Simulation summary

Ir(111)-(2×2)-O (θ = 1/4, fcc sites), surface Ir atom (bonded to 9 Ir, and to S of the adsorbate; 1.2 Å below the adsorbate-free surface's top heavy atom) beside intact adsorbed H2S, areal coverage of 0.98 per square nanometer
functional: r2SCAN on r2SCAN+rVV10 geometries
ground-state q_Bader(Ir): -0.01 e
Q_Bader of Ir (final state, incl. core-hole charge): -0.16 e